Calculated properties

We ran HSE06 on the Si-F pair (Si_Ga–F_i) in wurtzite GaN (remark: Si_Ga–F_i(+2) can rearrange into a lower defect; shallow levels aren't counted) and found that its highest stable charge is 2 e.
When the Be-N pair (BeSi–NC) in 4H-SiC is calculated with HSE06 (remark: shallow levels aren't counted), the highest stable charge is 0 e and the lowest stable charge is -1 e.